Calculations on a film of cubic Ir₃Ge₇(110) on antiperovskite Ti₃InN(110) with r²SCAN+rVV10 yield a separation work of 4.20 J m-2, a minimum distance across the interface d_min of 2.57 angstrom and a contact potential difference Φ(Ir₃Ge₇) − Φ(Ti₃InN) of 1.36 eV. Calculations on P4mm PbTiO3(100) on P-4m2 InGaSb2(001) [zincblende (100)] with r²SCAN+rVV10 yield a separation work of 0.72 J m-2, a minimum distance across the interface d_min of 1.99 angstrom and a potential step due to the interface dipole of -0.94 eV. With r²SCAN+rVV10, we obtain for a film of Pt(111) on Sr-terminated SrHfO₃(010) (orthorhombic perovskite type) (remark: this method failed a lab check: a work of adhesion's change between two substrates) an ideal work of separation (W_sep) of 1.09 J m-2, a work of adhesion (capped at twice the metal surface energy) of 1.09 J m-2 and a contact angle (CA) of 119 degrees. With r²SCAN+rVV10, we obtain for a film of trigonal La₂O₂Se(0001) on hexagonal InN(0001)A a separation work of 1.81 J m-2 and a minimum distance across the interface d_min of 2.08 angstrom.